Simulation summary

According to HSE06 (partly with r²SCAN force constants) + T-matrix and Boltzmann transport, Ta substituting for Ga (Ta_Ga) in monoclinic Ga2O3 (octahedral Ga site, charge +2, no free-carrier scattering, 1e20 defects/cm³) (remark: the same calculation in r2SCAN missed its lab check on dopants that give free carriers; the longest shear waves are probably too slow) has an avg. phonon-defect scattering rate (ΔM only, f = 1 THz) of 0.24 ns⁻¹.
At the r²SCAN + T-matrix and Boltzmann transport level, Mo substituting for Si (Mo_Si) in 3C-SiC (neutral, 2 unpaired electrons, 1e20 defects/cm³) (remark: this method missed its lab check; leaves out scattering by the defect's spin or reorientation) shows an avg. phonon-defect scattering rate (ΔM only, f = 2 THz) of 0.47 ns⁻¹, an avg. phonon-defect scattering rate (ΔM only, f = 3 THz) of 3.3 ns⁻¹, an avg. phonon-defect scattering rate (ΔM only, f = 4 THz) of 19 ns⁻¹, an avg. phonon-defect scattering rate (ΔM only, f = 6 THz) of 320 ns⁻¹, an avg. phonon-defect scattering rate (ΔM only, f = 8 THz) of 97 ns⁻¹ and an avg. phonon-defect scattering rate (ΔM only, f = 12 THz) of 56 ns⁻¹.